Computed values

hexagonal KBeSb (P-6m2, #187) | HSE06 hybrid DFT (remark: without LO-TO splitting) | top zone-centre optical mode 513 cm^-1
AlP (P42/mnm), +3% biaxial strain in the (100) plane | GGA-PBEsol (remark: without LO-TO splitting) | top zone-centre optical mode 435 cm^-1
trigonal Ga<sub>3</sub>P<sub>2</sub>As (P3m1, #156), -0.75% biaxial strain in the (0001) plane | GGA-PBEsol (remark: without LO-TO splitting) | top zone-centre optical mode 368 cm^-1
SrHgSi (P63/mmc) | SOGGA (remark: without LO-TO splitting) | top zone-centre optical mode 275 cm^-1
trigonal ordered Mg<sub>0.5</sub>Cd<sub>0.5</sub>S (P3m1, #156), -3% uniaxial strain along [1-100], other dimensions held | CHGNet 0.3.0+D3(BJ) (machine-learned potential) (remark: without LO-TO splitting) | top zone-centre optical mode 300 cm^-1
trigonal ordered InP<sub>0.25</sub>As<sub>0.75</sub> (P3m1, #156) | BEEF-vdW (remark: without LO-TO splitting) | top zone-centre optical mode 292 cm^-1
orthorhombic Hf<sub>3</sub>Au<sub>6</sub>Zn<sub>2</sub>Ga (Immm, #71) | r2SCAN meta-GGA (remark: without LO-TO splitting) | top zone-centre optical mode 151 cm^-1
VMnIn2 (F-43m) | HISS (remark: without LO-TO splitting) | top zone-centre optical mode 139 cm^-1
Mg2Hg3S4Te (R3m) | BLYP+D3 (remark: without LO-TO splitting) | top zone-centre optical mode 381 cm^-1
CdSe (Fm-3m), -2.4% biaxial strain in the (110) plane | GGA-PBEsol (remark: without LO-TO splitting) | top zone-centre optical mode 136 cm^-1 [lab value: unstrained CdSe (wurtzite, P63mc): zone-centre TO phonon 169.1 cm⁻¹ (A1, Raman)]
orthorhombic Cd<sub>3</sub>Se<sub>2</sub>Te (Pmm2, #25) | r2SCAN meta-GGA (remark: without LO-TO splitting) | top zone-centre optical mode 188 cm^-1
trigonal MgCd<sub>2</sub>Zn<sub>3</sub>Se<sub>6</sub> (P3m1, #156), on the lattice of MgCd2Zn3S6 | GGA-PBEsol (remark: without LO-TO splitting) | top zone-centre optical mode 380 cm^-1
cubic KSrRhH<sub>6</sub> (F-43m, #216), +1% biaxial strain in the (110) plane | r²SCAN+D3(BJ)-ATM (remark: without LO-TO splitting) | top zone-centre optical mode 1902 cm^-1
CuGaSn (F-43m) | N12 (remark: without LO-TO splitting) | top zone-centre optical mode 163 cm^-1
trigonal MoPt<sub>2</sub>Au<sub>2</sub> (P-3m1, #164), +2% uniaxial strain along [1-100], other dimensions held | r2SCAN meta-GGA (remark: without LO-TO splitting) | top zone-centre optical mode 229 cm^-1
rhombohedral SrCaNCl (R-3m, #166) | HSE06 hybrid DFT (remark: without LO-TO splitting) | top zone-centre optical mode 490 cm^-1
orthorhombic Cu<sub>2</sub>HgTe<sub>2</sub> (Pmmn, #59) | GGA-PBEsol (remark: without LO-TO splitting) | top zone-centre optical mode 169 cm^-1
orthorhombic In<sub>5</sub>Sb<sub>3</sub>Se<sub>3</sub> (Pmm2, #25) | r2SCAN meta-GGA (remark: without LO-TO splitting) | top zone-centre optical mode 236 cm^-1
tetragonal LaPdZnSi<sub>2</sub> (I-4m2, #119), on the lattice of LaPdZnGe2 | r2SCAN meta-GGA (remark: without LO-TO splitting) | top zone-centre optical mode 329 cm^-1
rhombohedral ordered Mg<sub>0.4</sub>Hg<sub>0.4</sub>Zn<sub>0.2</sub>S (R3m, #160) | GGA-PBEsol (remark: without LO-TO splitting) | top zone-centre optical mode 385 cm^-1
In4NAs3 (P3m1) | GGA-PBEsol (remark: without LO-TO splitting) | top zone-centre optical mode 487 cm^-1
MnCo2Ga3 (P4/mmm) | PET-OMat-S (machine-learned potential) (remark: without LO-TO splitting) | top zone-centre optical mode 246 cm^-1
monoclinic MgAu<sub>2</sub>F<sub>8</sub> (C2/m, #12) | HSE06+D3(BJ) (remark: without LO-TO splitting) | top zone-centre optical mode 639 cm^-1
monoclinic RhCuTe<sub>4</sub> (P2/m, #10), -0.8% uniaxial strain along [100] | r2SCAN meta-GGA (remark: without LO-TO splitting) | top zone-centre optical mode 223 cm^-1